Crystal	Space group	System	Method	Work function φ [eV]
rhombohedral V2WMo2 (10-11)	R-3m	film thickness 3.6 Å	r2SCAN	3.73